DFT results

Within harmonic transition-state theory on RPBE//rev-vdW-DF2, CH2C(C)CH* → CH2CC* + CH* on CN-precovered Ru(0001) (3.9 CN/nm²) (1.02 nm² cell) (remark: the layer rearranges into a higher form than its reference, and a lower one may exist) is found to have a log10 of the backward rate constant in s⁻¹ (300 °C, per site at unit coverages) of 5.8.
I–Si bond cleavage in adsorbed SiI, leaving I* and Si*, on tetragonal MoSi2(112) with Si termination was studied in harmonic transition-state theory on RPBE//rev-vdW-DF2, where its log10 of the backward rate constant in s⁻¹ (300 °C, per site at unit coverages) equals 5.8.
Within harmonic transition-state theory on RPBE//rev-vdW-DF2, SiBrI2* → SiI2* + Br* on the Si-terminated tetragonal WSi2(112) surface (remark: a pose with a barely broken bond is lower; the saddle has no imaginary mode on a rigid slab) is found to have a log10 of the backward rate constant in s⁻¹ (300 °C, per site at unit coverages) of 5.7.
Within harmonic transition-state theory on r²SCAN+rVV10//rev-vdW-DF2, the reaction TiBr4* + AlCl3* → AlBrCl3* + TiBr3* on Al-terminated γ-TiAl(110) (remark: the same calculation in rev-vdW-DF2 missed its lab check on barriers; the energy of spin polarization is rev-vdW-DF2's; close to its periodic image, so may depend on the cell's size; the slab's lower magnetic state isn't used; further bonds break past the saddle) is found to have a log10 of the backward rate constant in s⁻¹ (300 °C, per site at unit coverages) of 9.5.
Within harmonic transition-state theory on optB88-vdW//rev-vdW-DF2, H–N bond scission in adsorbed NH to give adatoms on Mo(110) precovered with NH at 7.1 nm⁻² (1.12 nm² cell) (remark: the same calculation in rev-vdW-DF2 missed its lab check on clean surfaces' barriers; the layer has a lower arrangement that the search missed; the layer rearranges into a higher form than its reference, and a lower one may exist; the search may have missed a lower arrangement of the layer) is found to have a log10 of the backward rate constant in s⁻¹ (300 °C, per site at unit coverages) of 0.4.
Within harmonic transition-state theory on rev-vdW-DF2, the reaction SiI3N(CH3)2* → N(CH3)2* + SiI3* on Si-terminated C49-TiSi2(021) (axes a < c < b) (remark: this method missed its lab check on barriers; the surface itself rearranges; an adsorbate has partly split; only an estimate, as no saddle converged) is found to have a log10 of the backward rate constant in s⁻¹ (300 °C, per site at unit coverages) of -8.2.
Within harmonic transition-state theory on r²SCAN+rVV10//rev-vdW-DF2, the dissociation step *CCC → *C2 + *C on the (111) facet of NiSi terminated by both Ni and Si (remark: the same calculation in rev-vdW-DF2 missed its lab check on barriers; the surface itself rearranges; a much lower path may exist) is found to have a log10 of the backward rate constant in s⁻¹ (300 °C, per site at unit coverages) of -5.1.
Within harmonic transition-state theory on rev-vdW-DF2, TiBr(ads) + H(ads) → Ti(ads) + HBr(ads) on Al-terminated Al3Ti(110) (remark: this method missed its lab check on barriers; the saddle is mainly another motion than the bond's breaking) is found to have a log10 of the backward rate constant in s⁻¹ (300 °C, per site at unit coverages) of 11.3.